{"compound": "vanadium(II) sulfide (VS)", "space_group": "Pnma, no. 62", "system": "(110) slab, film thickness 5.5 Å", "method": "r2SCAN meta-GGA", "remark": "doubtful", "net moment [μB/atom]": 0.25}